Calculated properties

Ti₂Hf₂O (space group P4/mmm, #123), uniaxially strained by +2% along [110]
functional: DFT-HSE06
minimum optical phonon frequency ω_min at the Γ point (imaginary modes negative): 113.8 cm⁻¹

ZnSrLiF₆ (space group P312, #149), (0001)-plane biaxial strain: +1.5%, cell clamped out of plane
functional: DFT-HSE06
minimum optical phonon frequency ω_min at the Γ point (imaginary modes negative): -372.1 cm⁻¹

AlInMgO₄ (space group R3m, #160), uniaxially strained by +1% along [0001]
functional: DFT-r2SCAN
minimum optical phonon frequency ω_min at the Γ point (imaginary modes negative): 123.8 cm⁻¹
κ_l,avg (300 K): 26.71 W/m·K
κ_ph(300 K) perpendicular to the c axis: 30.52 W/m·K
phonon thermal conductivity along the c-axis at 300 K: 19.09 W/m·K
average lattice thermal conductivity of the isotopically pure crystal at 300 K: 26.90 W/m·K

AlGa3N2As2 (space group P3m1)
functional: DFT-PBEsol
minimum optical phonon frequency ω_min at the Γ point (imaginary modes negative): 46.71 cm⁻¹

CoRhMo₂ (space group Pmmm, #47)
functional: DFT-HSE06
minimum optical phonon frequency ω_min at the Γ point (imaginary modes negative): 142.0 cm⁻¹

Ta3Ir5 (space group Amm2), at 6 GPa
functional: DFT-r2SCAN
minimum optical phonon frequency ω_min at the Γ point (imaginary modes negative): 85.22 cm⁻¹

L12 Al₃Zr (space group Pm3̄m, #221), at 12 gigapascals
functional: DFT (LDA)
minimum optical phonon frequency ω_min at the Γ point (imaginary modes negative): 248.6 cm⁻¹

CrO₂ (space group Fm3̄m, #225), same cell size and shape as WO₂
functional: DFT-r2SCAN
minimum optical phonon frequency ω_min at the Γ point (imaginary modes negative): 235.1 cm⁻¹

NiCaN (space group P4₂/mmc, #131)
functional: DFT (LDA)
minimum optical phonon frequency ω_min at the Γ point (imaginary modes negative): 124.4 cm⁻¹

Zn₂Si (space group Fm3̄m, #225)
functional: PET-OMat-S (machine-learned potential)
minimum optical phonon frequency ω_min at the Γ point (imaginary modes negative): 124.9 cm⁻¹

MoTi₂CN₂ (space group I4/mmm, #139)
functional: PET-OMAD-S (machine-learned potential)
minimum optical phonon frequency ω_min at the Γ point (imaginary modes negative): 146.7 cm⁻¹

Zn₃Mg₂S₃Te₂ (space group R3m, #160)
functional: DFT-PBEsol
minimum optical phonon frequency ω_min at the Γ point (imaginary modes negative): 27.33 cm⁻¹

PtRb₂ (space group Fm3̄m, #225)
functional: DFT-PBEsol
minimum optical phonon frequency ω_min at the Γ point (imaginary modes negative): 68.65 cm⁻¹
mean electronic dielectric constant ε_∞: 4.915
κ_l,avg (300 K): 1.349 W/m·K
average lattice thermal conductivity of the isotopically pure crystal at 300 K: 1.353 W/m·K
n_avg (long-wavelength limit, mean over directions): 2.217
optical anisotropy Δn (n_e − n_o): 0.000

Zn₃SSeTe (space group Imm2, #44)
functional: Stillinger-Weber (force field)
minimum optical phonon frequency ω_min at the Γ point (imaginary modes negative): 88.57 cm⁻¹

Al₅In₂As₇ (space group I4̄m2, #119)
functional: DFT-PBEsol
minimum optical phonon frequency ω_min at the Γ point (imaginary modes negative): 42.13 cm⁻¹

LuMgNS (space group P4/mmm, #123), same cell size and shape as MgScNS
functional: DFT-r2SCAN
minimum optical phonon frequency ω_min at the Γ point (imaginary modes negative): -219.0 cm⁻¹

defect chalcopyrite Al₂CdTe₄
functional: DFT-PBEsol
minimum optical phonon frequency ω_min at the Γ point (imaginary modes negative): 50.99 cm⁻¹
mean electronic dielectric constant ε_∞: 8.432
n_avg (long-wavelength limit, mean over directions): 2.904
optical anisotropy Δn (n_e − n_o): -0.004

MgCaRb₂F₆ (space group Fm3̄m, #225)
functional: r2SCAN+D3(BJ)
minimum optical phonon frequency ω_min at the Γ point (imaginary modes negative): 86.67 cm⁻¹
mean electronic dielectric constant ε_∞: 2.130
n_avg (long-wavelength limit, mean over directions): 1.460
optical anisotropy Δn (n_e − n_o): 0.000

SrZnO2 (space group P3121)
functional: MACE-MPA-0 (machine-learned potential)
minimum optical phonon frequency ω_min at the Γ point (imaginary modes negative): 41.35 cm⁻¹

Cd₂Pb₄Se₅Te (space group P3̄m1, #164), +1.5% isotropic strain within the (0001) plane
functional: DFT-PBEsol
minimum optical phonon frequency ω_min at the Γ point (imaginary modes negative): 27.36 cm⁻¹

InPdHfMg (space group F4̄3m, #216)
functional: DFT-HSE06
minimum optical phonon frequency ω_min at the Γ point (imaginary modes negative): 61.50 cm⁻¹

Sn₃Co₆V₂Ti (space group Immm, #71), at 4 gigapascals
functional: DFT-PBEsol
minimum optical phonon frequency ω_min at the Γ point (imaginary modes negative): 84.80 cm⁻¹

InCuPt₂ (space group Fm3̄m, #225)
functional: DFT-PBEsol
minimum optical phonon frequency ω_min at the Γ point (imaginary modes negative): 94.61 cm⁻¹

SnNiO₃ (space group R3̄, #148), uniaxially strained by -2.25% along [112̄0]
functional: PET-OMat-S (machine-learned potential)
minimum optical phonon frequency ω_min at the Γ point (imaginary modes negative): 138.2 cm⁻¹

Nb₃ZrC₂P₂ (space group P3m1, #156)
functional: DFT-PBEsol
minimum optical phonon frequency ω_min at the Γ point (imaginary modes negative): 125.7 cm⁻¹

PtMgSrGe₂ (space group I4̄m2, #119)
functional: DFT-PBEsol
minimum optical phonon frequency ω_min at the Γ point (imaginary modes negative): 75.10 cm⁻¹

SnCrMn₂ (space group F4̄3m, #216)
functional: HSE03
minimum optical phonon frequency ω_min at the Γ point (imaginary modes negative): 133.5 cm⁻¹

PdKCsGe₂ (space group P6̄m2, #187), +1% isotropic strain within the (101̄0) plane
functional: DFT-HSE06
minimum optical phonon frequency ω_min at the Γ point (imaginary modes negative): 19.11 cm⁻¹

RaP₂O₆ (space group P3̄1m, #162)
functional: DFT-r2SCAN
minimum optical phonon frequency ω_min at the Γ point (imaginary modes negative): 89.26 cm⁻¹
mean electronic dielectric constant ε_∞: 3.117
n_avg (long-wavelength limit, mean over directions): 1.766
optical anisotropy Δn (n_e − n_o): 0.009

W₂InNaO₈ (space group P3̄m1, #164)
functional: DFT-PBEsol
minimum optical phonon frequency ω_min at the Γ point (imaginary modes negative): 37.08 cm⁻¹
mean electronic dielectric constant ε_∞: 3.149
n_avg (long-wavelength limit, mean over directions): 1.774
optical anisotropy Δn (n_e − n_o): -0.057

Pd4Au (space group Immm), +1.5% biaxial strain in the (010) plane, other dimensions held
functional: DFT-PBEsol
minimum optical phonon frequency ω_min at the Γ point (imaginary modes negative): 65.01 cm⁻¹

Pd2B (space group Pnnm), +2% uniaxial strain along [001]
functional: PET-OMat-S (machine-learned potential)
minimum optical phonon frequency ω_min at the Γ point (imaginary modes negative): 72.67 cm⁻¹